DFT results

| compound | symmetry | case | theory | remark | result |
|---|---|---|---|---|---|
| Ta2Co intermetallic | I4/mcm, #140 | substitutional Cd impurity at the Co site, on 1 of 8 sublattice sites | HSE06 | - | substitutional energy 2.20 eV |
| CaPtAl4 intermetallic | Cmcm, #63 | - | PET-OMAD-S (machine-learned potential) | - | V/N 18.5 Å3/atom |
| CaO | P63/mmc | P substituting for O, 1 in 16 | r2SCAN | doubtful | largest local magnetic moment (spin contribution) 0.555 Bohr magnetons |
| IrPt intermetallic | I4_1/amd, #141 | (001) surface plane, 11.6 Å thick film | optPBE-vdW | - | work function Φ 5.84 eV |
| ScZr8 intermetallic | I4/mmm, #139 | (001) surface plane, 8.8 Å thick film | PBEsol | - | computed bandgap energy 0.00 eV |
| Ga4TeSe3 | P2_1/m, #11 | - | HSE06+D3(BJ) | - | computed widest gap in the density of states around E_F 1.579 eV; computed gap between the highest occupied and lowest unoccupied levels 1.579 eV |
| scheelite holmium orthovanadate(001) surface | - | 5.5 Å thick film | PBEsol | - | largest local magnetic moment (spin contribution) 3.836 Bohr magnetons |
| Ga5P3Sb2 | Imm2 | - | PBEsol | - | Voigt–Reuss–Hill shear modulus 42.21 GPa; E_Hill 104.9 GPa; ν (Hill average) 0.243; empirical Vickers hardness estimate 6.374 GPa; longitudinal sound speed in the polycrystalline material 5.030 km s⁻¹ |
| Ti3PtC2 | P63/mmc | neutral Ti vacancy (6-fold site), 48-atom cell | HISS | - | electronic density of states near the Fermi level (within about 0.4 eV) 0.386 states/eV per atom |
| HfPd9Sn2 intermetallic | P4/mmm, #123 | substitutional Al impurity at the Sn site, on 1 of 4 sublattice sites | WC | - | electronic density of states near the Fermi level (within about 0.4 eV) 0.347 states/eV per atom |
| sodium silver bismuth bromide NaAg2BiBr6 | R3, #146 | neutral O at an interstitial site, cell size N_atoms = 30 | LDA | - | computed widest gap in the density of states around E_F 1.796 eV; computed gap between the highest occupied and lowest unoccupied levels 1.796 eV |
| Mn4Rh4CoIr3Si4 | P-43m, #215 | - | HSE06 | - | electronic density of states near the Fermi level (within about 0.4 eV) 0.160 states/eV per atom; spin polarization P close to the Fermi level 84.97 %; largest local magnetic moment (spin contribution) 4.022 Bohr magnetons |
| TiAl6 intermetallic | C2/m, #12 | neutral Al vacancy (next to 12 Al), 56-atom host supercell, Ti-rich regime | PET-OMAD-S (machine-learned potential) | - | E_f 0.62 eV |
| perovskite zinc metagermanate | Pnma, #62 | - | HSE06 | - | computed min. direct gap 4.003 eV |
| SrCaF2 | R-3m | (10-10) surface, 11.8 Å film | LDA | - | electronic density of states near the Fermi level (within about 0.2 eV) 0.295 states/eV per atom |
| magnesium cadmium selenide MgCd2Se3 | P-3m1, #164 | - | MS2 | doubtful: it includes the strain energy of another functional's geometry | E_form -0.76 eV per atom |
| AuAg3In2 intermetallic | P3m1, #156 | substitutional Hg impurity at the Ag site (site 4 of 6), on 1 of 24 sublattice sites | LDA | - | electronic density of states near the Fermi level (within about 0.4 eV) 0.327 states/eV per atom |
| niobium nickel phosphide NbNi4P2 | P4_2/mnm, #136 | - | PBEsol | - | electronic density of states near the Fermi level (within about 0.4 eV) 0.676 states/eV per atom; Voigt–Reuss–Hill shear modulus 97.61 GPa; E_Hill 257.6 GPa; C11 351.1 GPa; C12 164.5 GPa; C13 191.6 GPa |
| Sc2RuSn intermetallic | P4/mmm, #123 | - | PBEsol | - | lowest optical-branch frequency at the BZ center (negative for an imaginary mode) 99.77 1/cm |
| aluminum indium nitride Al3InN4 | Pm-3m, #221 | - | rSCAN | - | InN–AlN mixing energy (Fm-3m endmembers as reference) 289.7 meV per atom |
| Mg4Sc5Au intermetallic | P4/mmm, #123 | - | HSEsol | - | electronic density of states near the Fermi level (within about 0.4 eV) 0.678 states/eV per atom |
| barium chromate (BaCrO4) | Cmcm, #63 | (001) surface plane, 11.9 Å thick film | r2SCAN | - | electron affinity χ 4.51 eV |
| FeSeS | P21/c | - | HSE06 | - | min. internuclear distance 2.267 Å |
| PdTeI2 | P2_1/m, #11 | - | r2SCAN+D3(BJ) | - | E_form -0.45 eV per atom |